Calculated properties

* tetragonal Rh$_2$ZrSn (I4/mmm): r2SCAN mean Bader charge (Rh) -0.95 e, mean Bader charge (Zr) 1.66 e, mean Bader charge (Sn) 0.24 e
* Ag2SnF8 (C2/m): r2SCAN elastic constant (C46) 4.8 GPa
* Ti5MnIr4 (P4/mmm): r2SCAN unscreened plasma energy of free electrons 3.52 eV, least unscreened plasma energy over polarisations 2.40 eV, lowest plasmon 12.90 eV, sunlight absorbed by an opaque piece 42 %, daylight through a 10 nm film 14 %, width of hyperbolic range 0.00 eV
* tetragonal Cu$_2$AuAlSe$_4$ (I-42m): r2SCAN calculated band gap with spin-orbit coupling 0.00 eV